α-quartz SiO<sub>2</sub>(0001), initially bare and closed by siloxane bridges, with 7.0 HF per nm² added, recoil ejection of H2O from the surface, one trajectory at 0 K in a 1.44 nm² cell, H<sub>2</sub>O (no covalent bonds to the surface, O 0.60 Å under the highest atom) recoiling as a whole along the outward normal with 0.8502 eV by r2SCAN molecular dynamics (remark: may be off, as the trajectory didn't conserve energy well) → magnetic moment within the H2O's atomic spheres (at 17.8 fs) 0.00 μB, magnetic moment within the H2O's atomic spheres (at 37.3 fs) 0.00 μB, magnetic moment within the H2O's atomic spheres (at 59.8 fs) 0.00 μB, magnetic moment within the H2O's atomic spheres (at 85.3 fs) 0.00 μB